Calculated properties

Compound  Case  Functional  Remark  Result
amorphous indium zinc oxide with an atomic In:Zn ratio of 2:1  O atom (bonded to 2 In and 2 Zn; 2.94 Å from the defect) at an O vacancy (charge 0; the missing O was bonded to 3 In and 1 Zn; nearest metals In at 1.7 Å, In at 2.2 Å, Zn at 2.3 Å, In at 2.7 Å and Zn at 3.4 Å)  DFT-r2SCAN  such values missed their lab check; a learned potential made the glass; it may ionize in a larger cell  ¹⁷O C_Q 3.10 MHz; asymmetry parameter of the nuclear quadrupole interaction 0.81
reaction NiCp2* → Ni(Cp)* + (Cp)* on Ni/Si-terminated NiSi(111) precovered with 3.9 I per nm²  surface cell area 1.54 nm²  RPBE//rev-vdW-DF2  the layer rearranges into a higher form than its reference, and a lower one may exist; any barrier to entering the layer is left out; DFT didn't follow the whole path  energy of the activated complex relative to the reactant in the gas phase 2.14 eV
vapor-phase ligand metathesis of CoCl2 with SiH2I2 giving CoClI and SiH2ClI  -  transition-state theory with Eckart tunneling on PBE0-D3(BJ)//ωB97X-D3(BJ)  not checked against measurements  log₁₀[k_∞(100 °C)/(cm³ molec⁻¹ s⁻¹)] -14.8; log₁₀[k_∞(200 °C)/(cm³ molec⁻¹ s⁻¹)] -14.7; log₁₀[k_∞(300 °C)/(cm³ molec⁻¹ s⁻¹)] -14.5; log₁₀[k_∞(400 °C)/(cm³ molec⁻¹ s⁻¹)] -14.4
H interstitial in amorphous In-Hf-O (In:Hf = 5:1)  -  HSE06 (relaxed in HSE06) + transition-state theory with r2SCAN prefactors  a learned potential made the glass; the activation energy is too high, to judge by measurements on In-Ga-Zn oxides  standard deviation across samples of the Arrhenius activation energy of defect diffusion, charge state +1, 100 to 400 °C 0.21 eV